Calculated properties

PbLi₂MgS₄ (I4̄2m) was studied in PBEsol+D3(BJ), where its elastic stiffness c13 equals 34.89 GPa, its elastic stiffness c33 equals 44.01 GPa, its elastic stiffness c44 equals 19.35 GPa, its νH equals 0.352, its vL (polycrystal) equals 4.084 km/s and its transverse elastic wave velocity in the polycrystal equals 1.954 km/s.
Within r²SCAN, HfAuCuIn (F-43m) (on the lattice of HfPdCuIn) is found to have a compression modulus of 179 GPa.
Within GGA-PBEsol, Au5In2Sn2 (P-3m1) (at 0.5 GPa) is found to have a V/N of 21.2 Å³/atom.
Within SevenNet-0 (machine-learned potential), CuPtW₂Nb₄ (R3̄m) is found to have a compression modulus of 204 GPa.
MoMnP₂ (P6₃/mmc) was studied in LDA (VWN), where its DOS within ~0.2 eV of EF equals 0.569 states/eV per atom and its highest spin moment of any atom equals 1.676 μ_B.
C10H2F4O2Se (P-1) was studied in r2SCAN+D3(BJ), where its effective mass of electrons equals 1.08 m₀.
ReWS₄ (P3̄m1) was studied in rev-vdW-DF2, where its DOS within ~0.4 eV of EF equals 0.528 states/eV per atom.
Within SevenNet-l3i5 (machine-learned potential), wurtzite-stannite CdCu₂SiS₄ ((010) in-plane biaxial strain of +1.5%) is found to have an elastic strain energy of 3.063 meV atom⁻¹ and an average in-plane stress (tensile positive) of 1.668 GPa.
Within MACE-MPA-0 (machine-learned potential), ZnFeTa₂ (P4/mmm) is found to have a wavenumber of the lowest-lying optical phonon at the Brillouin zone centre (negative if imaginary) of 64.77 cm^-1.
Within r2SCAN+D3(BJ), carbon oxysulfide (R3m) ((101̄0) in-plane biaxial strain of +2%) is found to have a V/N of 21.5 Å³/atom.
Within LDA, Sn₃TiS₆Te₂ (P3m1) is found to have a DOS within ~0.4 eV of EF of 0.294 states/eV per atom.
Within HSE, Cu₃K₂RbSb₂ (R3̄m) is found to have a V/N of 29.9 Å³/atom.
Within r²SCAN, GaAl (Cmcm) (remark: doubtful) is found to have a DOS within ~0.2 eV of EF of 0.492 states/eV per atom and an average Fermi velocity of 11.14 10⁵ m/s.
RuFeK₂O₆ (R3m) (-0.5% [0001] uniaxial strain) was studied in OFR2, where its DOS within ~0.2 eV of EF equals 0.269 states/eV per atom, its spin polarization near EF equals -11.51 % and its highest spin moment of any atom equals 1.356 μ_B.
CrB-type NbB (Cmcm) (+3% biaxial strain in the (010) plane, other dimensions held) was studied in GGA-PBEsol, where its reflectivity at 589 nm equals 51.85 %, its refractive index at a wavelength of 589 nm equals 3.186, its extinction coefficient k at 589 nm equals 2.990, its refractive index at a wavelength of 193 nm equals 1.798 and its extinction coefficient k at 193 nm equals 2.381.
Within GGA-PBEsol, W2Co3Ag3 (Amm2) (at 5 GPa) is found to have a DOS within ~0.2 eV of EF of 0.994 states/eV per atom.